r²SCAN+rVV10 run on Ba2NiHg in No. 160 finished: V/N = 37.9 Å³ per atom
HSE06 run on Zn3Ga2 in P-3m1 finished: V/N = 18.2 Å³ per atom
PBEsol run on Ti5MoCo4 in No. 123 finished: E_f = -0.35 eV/atom
PET-OMat-S (machine-learned potential) run on Be2SSe in No. 122, under 5 GPa pressure finished: V/N = 15.0 Å³ per atom
PBEsol run on RhAg in No. 221 finished: E_f = 0.48 eV/atom
MACE-MPA-0 (machine-learned potential) run on CaInCl3 in No. 63 finished: Hill shear modulus = 6.89 GPa, Hill Young's modulus E_H = 18.05 GPa, ν_H = 0.310, longitudinal sound velocity v_l (polycrystalline) = 2.941 km/s, transverse elastic wave velocity in the polycrystal = 1.542 km/s, θ_D from the mean sound velocity = 165.3 K
MS2 run on AgCuAl6 in No. 123 finished: density of states N(E) averaged over approximately E_F ± 0.2 eV = 0.350 states/eV per atom
DD-RSH-CAM run on Cu6SnWSe4S4 in No. 44 finished: computed bandgap = 1.86 eV
SevenNet-0 (machine-learned potential) run on FeSi-type RuSi in No. 198, under biaxial strain of +2.25% in the (001) plane finished: V/N = 13.1 Å³ per atom
PBEsol run on V3PdN in No. 221 (remark: without LO-TO splitting) finished: ω_max(Γ) = 733 cm-1
PET-OMat-S (machine-learned potential) run on TiTa2W5 in I4/mmm finished: bulk modulus B_0 = 237 GPa
PBEsol run on NaPbSeCl in No. 160 finished: bulk modulus B_0 = 30 GPa